Li2BaAsP in I4mm / DFT-r2SCAN (remark: doubtful) / lattice constant c 10.37 Å
Ba2CdC3N6 in C2/m / DFT-PBEsol / mean electronic relative permittivity 3.724 / long-wavelength refractive index (mean over directions) 1.930
Ta2WGe6 in No. 21 / DFT (LDA) / formation energy -0.21 eV per atom
ordered MgS0.8Te0.2 in No. 119, (001) plane strained biaxially by +2% / DFT-PBEsol / lowest optical phonon at the zone centre (negative if imaginary) 50.84 cm⁻¹ / mean electronic relative permittivity 4.569 / long-wavelength refractive index (mean over directions) 2.138 / birefringence (extraordinary less ordinary index) -0.004